Calculated properties

| compound | symmetry | case | functional | remark | specific surface energy [J m-2] |
|---|---|---|---|---|---|
| Cs3AcF6(11-1) | P21/c, #14 | - | r²SCAN | - | 0.23 |
| PbMg4Ti5O16 | Cm | (10-1) surface | r²SCAN | - | 1.04 |
| MgZrIn(113) | Amm2, #38 | - | r²SCAN | - | 1.29 |
| Hf3SnO8 | P-1 | (1-12) surface | r²SCAN | - | 1.37 |
| NaBaBO3 | C2/m | (201) surface | r²SCAN | - | 0.72 |
| V3MoO6(11-20) | R3, #146 | - | r2SCAN+U | - | 1.66 |
| Sc3Te(131) | Cmcm, #63 | - | PBEsol | - | 1.14 |
| ZnGa(021) | Cmcm, #63 | - | r²SCAN | - | 0.51 |
| Rb6PdGe2 | R-3m | (0001) surface | r²SCAN | - | 0.14 |
| MnCuGa(0001) | P63/mmc, #194 | - | r²SCAN | - | 1.49 |
| HgZn3Se4(102) | I-42m, #121 | - | r2SCAN+rVV10 | - | 0.47 |
| Sr2(CN2)F2(01-11) | P-3m1, #164 | - | r2SCAN+rVV10 | - | 0.50 |
| Sc8Ti9PtB36(01-15) | R-3m, #166 | - | r²SCAN | - | 3.09 |
| ThTaGe2(103) | Pnma, #62 | - | r2SCAN+rVV10 | - | 1.60 |
| Mg5ZrPd6(001) | Immm, #71 | - | r²SCAN | - | 1.11 |
| Hf2GaSi(111) | P21/m, #11 | - | r²SCAN | - | 1.76 |
| Zr3NbO(100) | Pm-3m, #221 | - | r2SCAN+rVV10 | - | 1.95 |
| HfPdCu2(001) | Pmmn, #59 | - | r²SCAN | - | 1.80 |
| perovskite GdTiO3(001) | - | - | r²SCAN | - | 1.38 |
| MgIn2GeN4(001) | I-42m, #121 | - | r2SCAN+rVV10 | may be polar | 2.54 |
| TaGe2 | P6222 | (0001) surface | PBEsol | - | 2.00 |
| Mg2OsCu3(11-23) | R-3m, #166 | - | r²SCAN | - | 1.58 |
| BaPb3O4 | P-62c | (11-20) surface | r2SCAN+rVV10 | - | 0.58 |
| TaAl2 | Pnma | (013) surface | r²SCAN | - | 1.61 |